Simulation summary

According to rVV10, Mo4HfSe9Te (P3m1) has an enthalpy of formation of -0.44 eV/atom.
At the PBEsol level, Al5As3Bi2 (R3m) shows an enthalpy of formation of -0.15 eV/atom.
At the rVV10 level, PGaO2S (P4mm) shows an enthalpy of formation of -0.92 eV/atom.
According to HSE06, SnSi5 (P3m1) (remark: doubtful: it includes the strain energy of another functional's geometry) has an enthalpy of formation of 0.11 eV/atom.
According to LDA, ZnYGaSn intermetallic (Pmmm) (remark: doubtful: it includes the strain energy of another functional's geometry) has an enthalpy of formation of -0.49 eV/atom.
According to r2SCAN, Hf3Cu intermetallic (P4/mmm) has an enthalpy of formation of -0.07 eV/atom.
According to r2SCAN, Be4Ra2AsP3 (Amm2) has an enthalpy of formation of -0.77 eV/atom.
At the LDA level, V10InGa intermetallic (C2/m) (remark: doubtful: it includes the strain energy of another functional's geometry) shows an enthalpy of formation of -0.02 eV/atom.
According to HSE06, Li2Ta2SeS3 (P3m1) (remark: doubtful: it includes the strain energy of another functional's geometry) has an enthalpy of formation of -1.35 eV/atom.
According to HSE06, Sc3As2Bi (P-3m1) has an enthalpy of formation of -1.34 eV/atom.
At the HSE06+D3(BJ) level, LuBrI2 (P21/m) shows an enthalpy of formation of -1.96 eV/atom.
At the SCAN+rVV10 level, NaGaGeO4 (I-4) shows an enthalpy of formation of -2.01 eV/atom.
At the LDA level, ZnGa2SnAs4 (I-42m) (remark: doubtful: it includes the strain energy of another functional's geometry) shows an enthalpy of formation of -0.21 eV/atom.
At the PBEsol level, indium gallium aluminum phosphide (In3Ga2AlP6) (P3m1) shows an enthalpy of formation of -0.30 eV/atom.
At the PBEsol level, MnNiAl (P4/nmm) shows an enthalpy of formation of -0.36 eV/atom.
At the HSE06 level, Al4InPSb4 (I-4) shows an enthalpy of formation of -0.33 eV/atom.
According to PBEsol, GaIn2N2As (P3m1) has an enthalpy of formation of 0.01 eV/atom.
According to r2SCAN+D3(BJ), Ga2AlP3Ge3S3 (P31m) has an enthalpy of formation of -0.47 eV/atom.
At the HSE06 level, Ru2Rh (C2/c) shows an enthalpy of formation of 0.01 eV/atom.
According to AM05, YCu2Al3 intermetallic (P6/mmm) has an enthalpy of formation of -0.42 eV/atom.
According to TM, barium phosphide (Ba2P) (Fm-3m) has an enthalpy of formation of -0.88 eV/atom.
At the r2SCAN level, Re3Ag (Cmmm) shows an enthalpy of formation of 0.44 eV/atom.
According to PBEsol, lithium indium phosphide (LiInP) (P-3m1) has an enthalpy of formation of -0.42 eV/atom.
At the PBEsol level, potassium silver chloride (KAgCl2) (P-4m2) shows an enthalpy of formation of -1.18 eV/atom.
At the rev-vdW-DF2 level, La2YMg intermetallic (Pmmm) shows an enthalpy of formation of 0.00 eV/atom.
According to RPA@PBEsol, RuIr2Ag intermetallic (P3m1) (remark: doubtful: it includes the strain energy of another functional's geometry) has an enthalpy of formation of 0.22 eV/atom.
At the LDA level, Ca2PdPt3 intermetallic (R-3m) (remark: doubtful: it includes the strain energy of another functional's geometry) shows an enthalpy of formation of -0.93 eV/atom.
According to PBEsol, Ru3Al2Si (P4/mmm) has an enthalpy of formation of -0.71 eV/atom.
At the PBEsol level, InAl2P2N (I-4m2) shows an enthalpy of formation of -0.48 eV/atom.
According to r2SCAN, gold iridium sulfide (AuIrS2) (R-3m) has an enthalpy of formation of -0.44 eV/atom.
At the r2SCAN+rVV10 level, lithium rhenium chloride (Li2ReCl6) (R-3) shows an enthalpy of formation of -1.48 eV/atom.
According to SOGGA11, Mg4Pd6SbAs (C2/m) has an enthalpy of formation of -0.64 eV/atom.